formula	case	functional	remark	thermodynamic energy threshold E_thr at 0 K [eV]
gas-phase ion-pair formation e⁻ + GeMe3(iPr) → GeMe2(iPr)⁺ + CH3⁻ + e⁻	-	ωB97M-V//ωB97X-D3(BJ)	not checked against measurements	9.52
gas-phase dissociative ionization e⁻ + InMe(OH2) → In(OH2) + CH3⁺ + 2 e⁻	-	r2SCAN-D4//ωB97X-D3(BJ)	not checked against measurements	12.27
gas-phase ion-pair formation e⁻ + BMe2(OAc) → BMe2⁺ + OAc⁻ + e⁻	-	ωB97M-V//ωB97X-D3(BJ)	not checked against measurements	8.47
gas-phase ion-pair dissociation e⁻ + TaO2I → TaOI⁺ + O⁻ + e⁻	-	PBE0-D3(BJ)//ωB97X-D3(BJ)	not checked against measurements	13.15
gas-phase dissociative electron attachment e⁻ + Me2CO → CH3CO + CH3⁻	parent molecule: acetone	PBE0-D3(BJ)//ωB97X-D3(BJ)	not checked against measurements	3.60
gas-phase dissociative attachment (e + NbF5(OH2) → H2O + NbF5⁻)	-	ωB97M-V//ωB97X-D3(BJ)	not checked against measurements	-1.15
NiI⁺ formation from gas-phase NiI2 (e⁻ + NiI2 → NiI⁺ + I + 2e⁻)	-	B2GP-PLYP-D3(BJ)//ωB97X-D3(BJ)	not checked against measurements; includes a large, rough spin-orbit shift; a ground state's spin is unsure; an electronic state is unsure	11.14
gas-phase dissociative ionization e⁻ + YH(OEt)2 → Y(OEt)2⁺ + H + 2 e⁻	-	r2SCAN-D4//ωB97X-D3(BJ)	not checked against measurements	8.14
gas-phase dissociative ionization e⁻ + MoO(acac) → MoO⁺ + acac + 2 e⁻	acac: acetylacetonato	PBE0-D3(BJ)//ωB97X-D3(BJ)	not checked against measurements; a ground state's spin is unsure	12.62
dissociative electron attachment to gas-phase VO(OH) forming OH⁻ and VO	-	CCSD(T)//ωB97X-D3(BJ)	not checked against measurements; some of this molecule's thresholds have a large triples correction	2.78
OsCl4⁻ + O dissociation channel of electron attachment to an isolated OsOCl4 molecule	-	r2SCAN-D4//ωB97X-D3(BJ)	not checked against measurements	1.11
the gas-phase dissociative electron attachment e⁻ + SiFBr2I → SiFBrI⁻ + Br	-	ωB97M-V//ωB97X-D3(BJ)	not checked against measurements	0.69